DFT-r2SCAN predicts that La₁₃Sm₃Mg₄Cu₄ (space group R3m) has a volume per atom of 31 Å3/atom.